Calculated properties

compound, space group, system, functional, remark, result
Sn₅Cu₂AgAu₄, P3m1, "Pt on the Au site (PtAu) (site 2 of 4), 1 in 12", LDA, -, DOS within ~0.4 eV of EF 0.382 states/eV per atom
ordered La₂AsTe₀.₅S₀.₅, Imma, "(110) surface, 15.3 Å film", HSE06, -, DOS within ~0.2 eV of EF 0.389 states/eV per atom
YInAl2N4, I-4, "neutral Y vacancy, 40-atom cell", HSE06, doubtful, calculated widest gap in the density of states around EF 1.148 eV
IrSc₂Mg, P4/mmm, -, PBEsol, -, bulk elastic modulus 71 GPa
Sc2SbSe, Pnma, -, PBEsol, -, θD^el 342.6 K
Sc3RhCu2, P-3m1, -, HSE06, doubtful: it includes the strain energy of another functional's geometry, ΔEf -0.6 eV/atom
RhTi₂, I4/mmm, -, rMS-RPBEl, -, DOS within ~0.4 eV of EF 0.582 states/eV per atom
YCu2BiO2Se2, P4mm, "La substituting for Y, 1 in 4", r2SCAN, -, calculated widest gap in the density of states around EF 0.728 eV; calculated gap between the highest occupied and lowest unoccupied levels 0.728 eV
Al₂AuZr₂, P4/mbm, "(100) surface, 19.7 Å film", HISS+SOC, -, calculated energy gap 0.0 eV
ordered Sc₀.₅In₀.₅N, P-4m2, "O on the N site (ON), 1 in 16", HSE06, -, calculated widest gap in the density of states around EF 2.052 eV; calculated gap between the highest occupied and lowest unoccupied levels 0.000 eV
Bi₂AsS, R-3m, "(11-20) surface, 8.0 Å film", TM, -, electron work function 4.0 eV
SrCaAl4O8, Imm2, -, r2SCAN0, -, calculated widest gap in the density of states around EF 7.156 eV; calculated gap between the highest occupied and lowest unoccupied levels 7.156 eV
Ga₃NiRu₂Zr₃, P-62m, "(10-10) surface, 6.1 Å film", r2SCAN, -, electron work function 3.7 eV
Pd3AuBi6Sb2, R-3, "Hg substituting for Au, 1 in 4", r2SCAN, -, cell parameter a 9.467 Å; c-axis length 12.05 Å; ⟨d⟩ from the doped site to its 6 NNs 2.967 Å; relative change in mean atomic volume 0.755 %
Ni₃Co₂As₂, Ibam, "(110) surface, 10.0 Å film", HSE06, -, electron work function 4.7 eV
ZnNiPt₂, I4/mmm, "(100) surface, 3.9 Å film", HSE06, -, calculated energy gap 0.0 eV